DFT results

- VCa2O4 in P42/ncm, #138: r2SCAN+U largest atomic moment 0.76 μB, magnetisation 0.00 T, lead of parallel spins over the best other order -40 meV per magnetic atom
- Ag3FeAs2O8 in C2/m, #12: r2SCAN+U largest atomic moment 4.05 μB, magnetisation 0.00 T, lead of parallel spins over the best other order -10 meV per magnetic atom
- MnFe2Se4 in I222: r2SCAN meta-GGA largest atomic moment 4.08 μB, magnetisation 0.00 T, lead of parallel spins over the best other order -318 meV per magnetic atom
- CsCoSe2O8 in P-3, #147: r2SCAN+U (remark: the magnetic order is undecided) largest atomic moment 3.07 μB, magnetisation 0.24 T, lead of parallel spins over the best other order 0.0 meV per magnetic atom
- CuVF8 in C2/m: r2SCAN+U largest atomic moment 1.16 μB, magnetisation 0.00 T, lead of parallel spins over the best other order -144 meV per magnetic atom
- YFe in I41/amd: r2SCAN meta-GGA largest atomic moment 2.66 μB, magnetisation 0.00 T, size of the spin polarisation at Fermi level 0.0 %, lead of parallel spins over the best other order -62 meV per magnetic atom
- FeZrH4 in Cmc21, #36: r2SCAN meta-GGA largest atomic moment 1.37 μB, magnetisation 0.51 T, size of the spin polarisation at Fermi level 8 %, lead of parallel spins over the best other order 35 meV per magnetic atom
- K8LaMn in C2/m: r2SCAN meta-GGA largest atomic moment 3.66 μB, magnetisation 0.00 T, size of the spin polarisation at Fermi level 0.0 %, lead of parallel spins over the best other order -6 meV per magnetic atom
- VNb4Ta3 in Im-3m, #229: r2SCAN meta-GGA largest atomic moment 1.75 μB, magnetisation 0.00 T, size of the spin polarisation at Fermi level 0.0 %, lead of parallel spins over the best other order -64 meV per magnetic atom
- PbNbTi2 in P42/mmc, #131: r2SCAN meta-GGA largest atomic moment 0.72 μB, magnetisation 0.32 T, size of the spin polarisation at Fermi level 9 %, lead of parallel spins over the best other order 0.9 meV per magnetic atom
- Mo2Mn3Al in P63/mmc: r2SCAN meta-GGA (remark: the magnetic order is undecided) largest atomic moment 2.78 μB, magnetisation 0.00 T, size of the spin polarisation at Fermi level 0.0 %, lead of parallel spins over the best other order -182 meV per magnetic atom
- Ca2FeO4 in Pbca: r2SCAN+U (remark: the magnetic order is undecided) largest atomic moment 3.37 μB, magnetisation 0.56 T, lead of parallel spins over the best other order 0.0 meV per magnetic atom